Simulation summary

formula  case  theory  remark  result
SiO$_2$(101) (α-cristobalite, single SiOH: 4.9 nm⁻²)  N atom (in C6H20HfLaN3O2; bonded to 2 C, Hf and La) of the adsorbed product of the step La-O-H* + Hf(NMe2)4 → La-O-Hf(NMe2)3* + HNMe2 (earlier: LaCp3 binds at O-H and loses Cp as CpH, then H2O replaces the grafted group's Cp with OH, releasing CpH (twice)), surface coverage 0.61 nm⁻²  r²SCAN on r²SCAN+rVV10 geometries  the product may have lower forms  Bader charge of N (ground state) -1.32 e; Bader charge of N (with the core hole, counting its charge) -1.22 e; adsorbate's gain of Bader electrons with the core hole (which overstates the charge transfer) 0.11
hexagonal BN  Si on the B site, at the experimental lattice parameters, charge state +1  r²SCAN  -  Bader charge of N (mean over 3 atoms 1.7 Å from the defect's centre) -2.25 e; Bader charge of N (one atom 2.0 Å from the defect's centre) -2.28 e; Bader charge of B (mean over 7 atoms 2.7 Å from the defect's centre) 2.23 e; Bader charge of B (mean over 2 atoms 2.8 Å from the defect's centre) 2.21 e; Bader charge of N (mean over 2 atoms 3.0 Å from the defect's centre) -2.22 e; Bader charge of N (mean over 4 atoms 3.5 Å from the defect's centre) -2.22 e
bare Cu(111) surface  N atom (in C6H6N; bonded to H and C, and to 2 Cu of the surface) of the adsorbed product of the step aniline → NHPh* + H* (aniline dissociates at a bond to H), surface coverage 1.14 nm⁻²  r²SCAN on r²SCAN+rVV10 geometries  the product may have lower forms  Bader charge of N (ground state) -1.26 e; Bader charge of N (with the core hole, counting its charge) -1.25 e; adsorbate's gain of Bader electrons with the core hole (which overstates the charge transfer) 0.58
beta-Si$_3$N$_4$  C on the N site, charge +1, on the N site with 3 Si at 1.73 Å, atom: N with 1 C at 1.73 Å and 3 Si at 1.89 Å, 1.7 Å from the defect  r²SCAN  -  Bader charge of N (ground state) -1.87 e; change in the Bader charge of N (from the perfect crystal) 0.44 e
p(2×2) asymmetric-dimer reconstruction of clean Si(100)  N atom (in C9H17HfN2; bonded to 2 C and Hf, and to Si of the surface) of the adsorbed product of the step HfCp(NMe2)3 → Hf(C5H5)(NMe2)2* + NMe2*, surface coverage 0.85 nm⁻²  r²SCAN on r²SCAN+rVV10 geometries  the product may have lower forms  Bader charge of N (ground state) -1.51 e; Bader charge of N (with the core hole, counting its charge) -1.34 e; adsorbate's gain of Bader electrons with the core hole (which overstates the charge transfer) 0.26
pristine AlN (10$\bar{1}$0) facet  surface N atom (bonded to H and 3 Al; level with the adsorbate-free surface's top heavy atom) beside reacted MeOH (split into CH3O (on Al) and H (on N)), surface coverage 1.08 nm⁻²  r²SCAN on r²SCAN+rVV10 geometries  other products may be lower  Bader charge of N (ground state) -2.04 e; Bader charge of N (with the core hole, counting its charge) -1.60 e
InGaZnO$_4$ (amorphous, 6.9 surface OH per nm²)  N atom (bonded to 2 C, and to Zn of the surface) of intact adsorbed pyridine, surface coverage 0.86 nm⁻²  r²SCAN on r²SCAN+rVV10 geometries  one small patch, and a learned potential made the glass; the surface is metastable, as it has a lower form; a bond of the surface opens  Bader charge of N (ground state) -1.33 e; Bader charge of N (with the core hole, counting its charge) -1.21 e; adsorbate's gain of Bader electrons with the core hole (which overstates the charge transfer) 0.19
pristine TiN (100) facet  N atom (bonded to 2 C and Si) of intact adsorbed SiH3(NiPr2), surface coverage 0.86 nm⁻²  r²SCAN on r²SCAN+rVV10 geometries  -  Bader charge of N (ground state) -1.50 e